Formula  Space group  Case  lab value  Functional  Remark  Static dielectric constant κ
wurtzite magnesium oxide  -  +1% biaxial strain in the (10-10) plane  unstrained MgO (Fm-3m): static permittivity 9.65  DFT-PBE  -  6.1
SnSi₃C₄  P4̄3m, cubic  +0.8% uniaxial strain along [111]  -  DFT (r2SCAN)  -  11.0
Zn₂SSe  P3m1, trigonal  +1% biaxial strain in the (0001) plane  -  DFT-PBEsol  -  9.7
BaSiN2  R3m  -  -  PBE+D3(BJ)  doubtful  15.9
GaAl₄Sb₅  Imm2, orthorhombic  -0.75% biaxial strain in the (100) plane  -  DFT-PBEsol  doubtful  14.2
wurtzite aluminum antimonide  P6₃mc, hexagonal  -1% biaxial strain in the (10-10) plane  unstrained AlSb (zincblende, F-43m): static permittivity 11  DFT-PBE  doubtful  12.9
fluorite calcium fluoride  -  -  static permittivity 6.76 (fluorite, at 1 MHz)  PBE+D3(BJ)  -  8.1
SnGe₃O₈  P2, monoclinic  +2% uniaxial strain along [001]  -  DFT-PBEsol  -  14.9
rock-salt rubidium fluoride  -  -  static permittivity 6.5 (table mostly at 300 K)  DFT (r2SCAN)  -  6.1
Ga₂Al₂P₃As  Pm, monoclinic  +1.2% biaxial strain in the (100) plane  -  DFT-PBEsol  doubtful  12.4
HfSnGe₂O₈  Cmm2, orthorhombic  +2.25% biaxial strain in the (001) plane  -  DFT-PBEsol  -  20.8
zinc-blende AlP  F-43m  on the lattice of GaP  unstrained AlP (zincblende, F-43m): static permittivity 9.8 (298 K)  DFT-PBEsol  -  10.4
A-type lanthana  -  -  static permittivity 30 (hexagonal)  DFT-PBEsol  -  26.2
Ga₅AlP₆  C222, orthorhombic  +1.2% biaxial strain in the (001) plane  -  DFT (r2SCAN)  -  11.2
ZnTe  F-43m  +3% biaxial strain in the (001) plane, other dimensions held  unstrained ZnTe (zincblende, F-43m): static permittivity 10.1 (single crystal, clamped)  DFT-PBEsol  doubtful  12.4
zinc-blende gallium nitride  F4̄3m, cubic  at 3 GPa  GaN (zincblende, F-43m) at ambient pressure: static permittivity 9.3  DFT-PBE  -  10.7